Computed values

With GGA-PBEsol, we obtain for In2GeSiO7 (space group Cm) (-2% biaxial strain in the (001) plane) a hole mass (harmonic mean over directions) of 1.776 m_e, an energy relative to the unstrained cell of 5.593 meV/atom and a mean in-plane stress, positive in tension of -3.597 GPa.
Calculations on Cd2Mg2S3Te (space group Pmmm) with SevenNet-l3i5 (machine-learned potential) yield a lowest optical phonon at the zone centre (negative if imaginary) of -70.73 cm⁻¹.
With DFT-LDA, we obtain for rhombohedral Y2PbSnO6 (space group R-3) a volume of 14.7 Å³/atom.
As measured, unstrained AlSb (cubic, F-43m) has a density of 4.26 g/cm³ (298 K). As measured, unstrained AlSb (zincblende, F-43m) has a = 6.13 Å (293 K). Calculations on aluminum antimonide (+1% biaxial strain parallel to (111)) with GGA-PBEsol yield a lattice constant a of 6.198 Å, a density of 4.150 g/cm³, a mean distance to the nearest neighbour of 2.673 Å, a shortest distance from Sb to its first shell of neighbours of 2.673 Å, a longest distance from Sb to its first shell of neighbours of 2.688 Å and a strain normal to the (111) plane of -0.561 %.
With MACE-MPA-0 (machine-learned potential), we obtain for rhombohedral SrZnS2 (space group R-3m) a volume of 21.7 Å³/atom.
In the lab, SiC (cubic, F-43m) shows a smallest direct gap of 6.0 eV (300 K). Calculations on 2H-silicon carbide (space group P63mc) (starting prototype: wurtzite) with DFT-LDA yield a calculated smallest direct gap of 3.911 eV.
With rev-vdW-DF2, we obtain for trigonal PbSiCSn (space group P3m1) (0.5 GPa) a lattice constant a of 3.302 Å, a lattice constant c of 17.63 Å, a density of 7.301 g/cm³, a mean distance to the nearest neighbour of 2.382 Å, a shortest distance from Si to its first shell of neighbours of 1.832 Å and a longest distance from Si to its first shell of neighbours of 1.990 Å.
Calculations on monoclinic LaScTa2O8 (space group Cm) with GGA-PBE (remark: doubtful: it includes the strain energy of another functional's geometry) yield a formation energy of -3.21 eV/atom.